{"compound": "V_O–S complex near the a-SiO₂/a-InGaZnO₄ interface, model 2", "system": "a-InGaZnO₄ side of interface 1, d = 1.2 Å", "method": "HISS", "remark": "one site in one model; a metastable level in HSE06; the glass itself may hold the carrier; its depth differs with its charge; the same calculation in HSE06 missed its lab check", "thermodynamic charge-state transition energy (+2/+1) measured from the valence band top of amorphous InGaZnO₄ [eV]": 2.89}
{"compound": "V_O near the a-HfO₂/a-InGaZnO₄ interface", "system": "site in the amorphous InGaZnO₄ film, 5.1 Å off interface 1, bonds to 2 gallium, 1 indium and 1 zinc", "method": "HSE06 hybrid DFT", "remark": "one site in one model; one charge is only metastable; the defect moves or rebonds away from this site; not converged with the cell's size; a lower structure may be missing; this method missed its lab check", "thermodynamic charge-state transition energy (+2/+1) measured from the valence band top of amorphous InGaZnO₄ [eV]": 4.47, "depth of the (+2/+1) defect level below the conduction band edge of amorphous InGaZnO₄ [eV]": -1.85, "thermodynamic charge-state transition energy (+2/+1) measured from the valence band top of amorphous HfO₂ [eV]": 4.23, "depth of the (+2/+1) defect level below the conduction band edge of amorphous HfO₂ [eV]": 1.32}
{"compound": "an O vacancy with added S near the interface of amorphous Al2O3 on amorphous InGaZnO4", "system": "2.4 Å into the amorphous InGaZnO4 from interface 1", "method": "r2SCAN meta-GGA", "remark": "one site in one model; one charge is only metastable; the glass itself may hold the carrier; includes a wider rearrangement of the stack; the same calculation in HSE06 missed its lab check", "thermodynamic charge-state transition energy (+2/+1) measured from the valence band top of amorphous InGaZnO₄ [eV]": 1.65}